AbbA BaC structure of the antiparallel (AP) bilayer with ZrSe₂ above GaSe, bottom-up stacking notation, uppercase anions, strained into a commensurate 1×1 cell; r2SCAN+rVV10 (remark: not checked against measurements); spacing of the atomic planes bounding the van der Waals gap: 3.274 Å; potential step (top vacuum minus bottom vacuum): -32.1 mV; rigid-layer shear mode frequency: 11.3 cm-1; interlayer breathing mode frequency in the rigid-layer approximation: 27.6 cm-1; net electron gain of the top layer from the bottom layer: 0.83 ×10¹² cm⁻²
reaction cyclo[C(CH3)CH2CHCHCHCH]* → PhMe* + H* on Mo(110); optB88-vdW//rev-vdW-DF2 (remark: not checked against measurements); ΔE_rxn (species adsorbed separately): -0.95 eV
In-site Mg with added H close to the a-HfO₂/a-In₂O₃ interface, within non-crystalline In₂O₃, 3.0 Å from interface no. 1; DFT-HSE06 (remark: one site in one model; its depth differs with its charge); net spin magnetic moment in charge state +2: 0.00 Bohr magnetons
low-density amorphous InGaZnO₄ (4.75 g/cm³), Ga atom (bonded to 4 O; 3.64 Å from the defect) at an O vacancy holding two H (charge 0; as two H on metals; the missing O was bonded to 1 Ga and 2 Zn; nearest metals Ga at 1.8 Å, Zn at 2.0 Å, Zn at 2.8 Å, In at 2.9 Å and Ga at 3.7 Å); DFT-r2SCAN (remark: such values missed their lab check; a learned potential made the glass); ⁷¹Ga quadrupolar coupling constant C_Q: -9.7 MHz; EFG asymmetry parameter η: 0.74
GaAs (gallium(III) arsenide) [F-43m], ordered substitutional alloy with C occupying 1/8 of the Ga sites, charge-neutral Ga₇CAs₈ cell with F-43m symmetry, under [111] uniaxial tensile stress, remaining stresses zero; DFT-r2SCAN (remark: the structure may change to another form before the highest stress; run without spin, though a magnetic state lies lower at the highest stress); true stress σ at a tensile strain of 11.6%: 7.76 GPa; true stress σ at a tensile strain of 11.9%: 7.97 GPa; true stress σ at a tensile strain of 12.5%: 8.27 GPa; true stress σ at a tensile strain of 15%: 9.40 GPa; true stress σ at a tensile strain of 17.5%: 9.99 GPa; true stress σ at a tensile strain of 20%: 10.2 GPa
the gas-phase dissociation AlH(NH2) → AlH + NH2; ωB97M-V//ωB97X-D3(BJ) (remark: not checked against measurements); dissociation energy at 0 K: 2.92 eV
the gas-phase reaction CH3CH(CH3)CH2CH(CH3)CH3 → CH3CH(CH2)CH3 + CH3CHCH3; optB88-vdW//PBE0-D3(BJ); enthalpy change for the reaction at 298 K: 339.3 kJ/mol
3C-SiC [F-43m], Co on Si's site, charge +1, no free-carrier scattering, 1e20 defects/cm³; PBEsol (partly with r2SCAN force constants) + T-matrix and Boltzmann transport (remark: the same calculation in r2SCAN missed its lab check on dopants that give free carriers; the defect's scattering is probably a little low; from a small supercell, whose images affect the defect strongly); average phonon-defect scattering rate at 2 THz: 0.17 ns⁻¹; average phonon-defect scattering rate at 3 THz: 1.0 ns⁻¹; average phonon-defect scattering rate at 4 THz: 4.6 ns⁻¹; average phonon-defect scattering rate at 6 THz: 150 ns⁻¹; average phonon-defect scattering rate at 8 THz: 100 ns⁻¹; average phonon-defect scattering rate at 12 THz: 83 ns⁻¹